With PBE+D3(BJ), we obtain for a sheet of NbMoS4 [C2/m] (1 layer) a mean distance to the nearest neighbour of 2.422 Å, a height between the outermost atoms of 3.135 Å, a lattice constant a of 3.245 Å and a lattice constant b of 5.624 Å.